Simulation summary

formula & symmetry & case & theory & computed band gap [eV] \\
\hline
Pt$_{2}$ZnGe$_{2}$ & P$\bar{3}$m1 & (10$\bar{1}$0)-oriented surface, 11.2 Å thin film & r²SCAN & 0.00 \\
ScSiSe$_{3}$ & R$\bar{3}$ & two-dimensional (2D) nanosheet, thickness of 4 layers & HSE12 & 2.36 \\
ordered K$_{0.25}$Na$_{0.75}$HS & P1 & - & evGW0@r2SCAN & 5.97 \\
ordered CoSe$_{1.75}$S$_{0.25}$ & R3 & - & r²SCAN & 0.00 \\
ordered In$_{0.5}$Ga$_{0.5}$S$_{0.25}$Te$_{0.75}$ & R3m & (11$\bar{2}$0)-oriented surface, 4.1 Å thin film & PBEsol & 0.58 \\
SrCd$_{2}$Ge$_{2}$ & I4/mmm & (100)-oriented surface, 8.9 Å thin film & HSE06 & 0.00 \\
SrYAgSTe2 & Cmcm & (010) surface, 14.3 Å film & HISS & 1.94 \\
Cr$_{2}$AgS$_{4}$ & C2/m & (001)-oriented surface, 15.8 Å thin film & PBEsol+DMFT & 0.00 \\
SrWO4 & - & (010) film, about 12 Å thick (on the ordered crystal's own axes) & HSE06 & 5.42 \\
Mg$_{3}$Y$_{3}$Au$_{2}$Ga & P$\bar{6}$2m & (10$\bar{1}$0)-oriented surface, 13.1 Å thin film & HSE06 & 0.00 \\
ordered Ta$_{0.5}$Nb$_{0.5}$NiAl$_{2}$ & Cm & (010)-oriented surface, 7.5 Å thin film & PBEsol & 0.00 \\
CoNi$_{2}$ & C2/c & (001)-oriented surface, 12.0 Å thin film & HSE06 & 0.00 \\
Pb3SnS2Se2 & P4/mmm & (110) surface, 14.9 Å film & rSCAN & 0.49 \\
ZrV$_{2}$B$_{2}$ & I4/mmm & (100)-oriented surface, 8.5 Å thin film & PBEsol & 0.00 \\
Zr$_{6}$CuAs$_{2}$ & P$\bar{6}$2m & (10$\bar{1}$0)-oriented surface, 12.8 Å thin film & r2SCAN+SOC & 0.00 \\
ordered Ba$_{0.5}$Sr$_{0.25}$Ca$_{0.25}$Se$_{0.5}$S$_{0.5}$ & P2/m & - & DSH & 3.66 \\